Simulation summary

Sc12Co6Al intermetallic (Im-3) was studied in r2SCAN, where its nearest neighbours (Co–Co) equals 2.15 Å, its nearest neighbours (Sc–Co) equals 2.48 Å and its nearest neighbours (Sc–Al) equals 3.16 Å.
Within r²SCAN+rVV10, C12H15ClO3S (C2) is found to have a hole mass (along a) of 3.8 m_e, a hole mass (along b) of 4.3 m_e and a hole mass (normal to the ab plane) of 47 m_e.
the strontium yttrium rhodium boride SrYRh6B4 (Pmmm) was studied in r2SCAN (remark: metallic, and in good metals electrons carry most of the heat), where its bulk over shear modulus equals 2.01, its longitudinal sound speed equals 6.28 km/s, its transverse sound speed equals 3.43 km/s, its mean sound speed equals 3.83 km/s, its Debye temperature equals 482 K and its minimum lattice thermal conductivity equals 1.3 W/(m K).
the cesium protactinium plutonium oxide Cs2Pa3PuO12 (R-3m) was studied in r²SCAN shifted to the HSE06 gap, where its refractive index at long wavelengths equals 2.02, its electronic permittivity equals 4.07, its refractive index at 589 nm equals 2.12, its birefringence at long wavelengths equals 0.012, its birefringence at 589 nm equals 0.040 and its Abbe number equals 10.
SrPd4SnP2 (P4/mmm) was studied in HSE06, where its theoretical band gap with spin-orbit coupling equals 0.00 eV.
the lanthanum palladium gold phosphide La2Pd3AuP4 (P-4m2) was studied in r2SCAN, where its electrons per atom (filled shells, La 5d) equals 2.1, its band centre from the Fermi level (filled shells, La 5d) equals -3.33 eV, its electrons per atom (filled shells, La 4f) equals 0.2, its band centre from the Fermi level (filled shells, La 4f) equals -2.15 eV, its electrons per atom (filled shells, Pd 4d) equals 9.1 and its band centre from the Fermi level (filled shells, Pd 4d) equals -4.01 eV.
CaSn5Te6 (C2/m) was studied in r²SCAN + spin-orbit coupling, where its valence spin splitting equals 0.00 meV, its valence spin splitting coefficient α equals 0.00 eV Å, its conduction spin splitting equals 0.00 meV and its conduction spin splitting coefficient α equals 0.00 eV Å.
Within HSE06, the bismuth manganese chloride Bi2MnCl8 (C2/m) is found to have a sizes of the largest moments within atomic spheres (Mn) of 4.49 μB.